Calculated properties

BEEF-vdW gives intermetallic HfTiCu (P4/mmm) a ΔEf of -0.1 eV per atom.
r2SCAN+SOC gives calcium zirconium niobium boride (CaZrNb₂B₈) (Immm) a calculated energy band gap of 0.0 eV.
DFT (r2SCAN) predicts that MgIn8 (I4/mmm) has a bulk modulus of 43 GPa.
HSE12s gives intermetallic Co₆ZnGaSn₄ (P6/mmm) (remark: doubtful) a V/N of 19 A^3/atom.